DFT results

crystal & system & functional & remark & result \\
\hline
Si(100)-(2×1) surface with every surface dimer terminated by one H per atom & etch step (*Si)SiF3 + HF(g) → *SiH + SiF4(g) (HF breaking the last Si-Si back bond; once the site has reacted with 2 HF), A = 1.18 nm² per surface cell & transition-state theory on ωB97M-V//r2SCAN+rVV10 & r2SCAN+rVV10 missed its lab check on barriers & log10 of the rate of crossing the barrier in s⁻¹ (from the gas at 1 Torr, per free site, 25 °C) -20.4; log10 of the rate of crossing the barrier in s⁻¹ (from the gas at 1 Torr, per free site, 250 °C) -10.6; log10 of the rate of crossing the barrier in s⁻¹ (from the gas at 1 Torr, per free site, 600 °C) -5.3; log10 of the rate constant of crossing the barrier in s⁻¹ (from the adsorbed state, 25 °C) -14.9; log10 of the rate constant of crossing the barrier in s⁻¹ (from the adsorbed state, 250 °C) -3.6 \\
a-SiO$_{2}$ with 4.1 OH/nm² & reaction O-SiHCl2* + H2O → O-SiHCl(OH)* + HCl (co-reactant's ligand exchange; following O-H* + SiHCl3 → O-SiHCl2* + HCl; the grafted Si is bonded to one O of the surface), lateral cell area of 1.45 nm² & transition-state theory on RPBE//r2SCAN+rVV10 & r2SCAN+rVV10 missed its lab check on barriers; one patch of a glass that a learned potential made & log10 of the rate of crossing the barrier in s⁻¹ (from the gas at 1 Torr, per free site, 100 °C) -5.6; log10 of the rate of crossing the barrier in s⁻¹ (from the gas at 1 Torr, per free site, 200 °C) -4.2; log10 of the rate of crossing the barrier in s⁻¹ (from the gas at 1 Torr, per free site, 300 °C) -3.3; log10 of the rate of crossing the barrier in s⁻¹ (from the gas at 1 Torr, per free site, 400 °C) -2.6 \\